First-principles data

At the r²SCAN+rVV10 level, Hf₃P₄ (space group C2/m) shows a magnetic moment per atom of 0.00 μ_B/atom. At the PBEsol level, CoNi (space group P-6m2) shows a magnetic moment per atom of 1.16 μ_B/atom. When Co0.5Ni0.5 (alloy, Fm-3m) is measured, the saturation moment per atom is 1.14 μB. According to the RPA on formation and cohesion (on r²SCAN's orbitals), Ir(NO2)3 (space group R3) has a compound formation energy from RPA total energies of -0.19 eV/atom and a RPA atomization energy per atom of 3.82 eV/atom. According to r2SCAN, Ag₂ScSn (space group Fm3̄m) has a formation energy from the elements of -0.26 eV/atom. According to r²SCAN+U, Be2V(PO4)2 (space group P-3c1) has a theoretical minimum direct band gap of 3.84 eV. At the r²SCAN+U level, the (11-20) surface of Zn2FeScO5 (space group P63/mmc) shows a γ_surf of 1.32 J/m^2. According to r2SCAN, CuW (space group P1̄) has a V/N of 13.8 Å3/atom. At the r2SCAN level, TaW2Ge (space group C2/m) shows a formation energy from the elements of -0.12 eV/atom. At the PBEsol level, Pd₃S₄Ti (space group Pm3̄n) shows a shear elastic modulus of 12 GPa and a Young modulus of 34 GPa. At the r2SCAN level, TiMo4Mn3 (space group R-3m) shows a crystallographic density Dx of 8.52 g/cm3, an energy relative to competing phases of 185 meV atom⁻¹, a cohesive energy of the solid of 4.51 eV/atom and a density of states at the Fermi level of 0.94 per eV per atom. According to r2SCAN, InHfSbS5 (space group P21/m) has a crystallographic density Dx of 4.83 g/cm3, an energy relative to competing phases of 15 meV atom⁻¹ and a cohesive energy of the solid of 4.26 eV/atom. According to r²SCAN+rVV10, S₂Sb (space group C2/m) has a formation energy from the elements of -0.26 eV/atom. According to r2SCAN, FeSe2 (space group I-42d) has a formation energy from the elements of -0.09 eV/atom. Measurements on FeSe2 (phase not stated) find a formation enthalpy of -108.7 kJ/mol, or -0.3755 eV/atom (298.15 K, derived from measured decomposition enthalpy at 857 K, decomposition calorimetry). At the r2SCAN level, S₁₂Tl₅Y₃ (space group C2/m) shows an E(lowest collinear) − E(spin spiral) of 0.0 meV per magnetic atom, a twist rate of the spin spiral of 0 ° per nm and a departure from collinearity between the closest mutually rotated neighbouring moments in the spiral of 0.00 °. According to r2SCAN, ErMn2 (space group P63/mmc) has an E(lowest collinear) − E(spin spiral) of 0.0 meV per magnetic atom, a departure from collinearity between the closest mutually rotated neighbouring moments in the spiral of 0.00 ° and a twist rate of the spin spiral of 0 ° per nm. At the AFQMC on cohesion (against r²SCAN) level, Ca₂Li₃O₆Sb (space group C2/m) shows a ΔE_coh (AFQMC − DFT) of -0.03 eV/atom.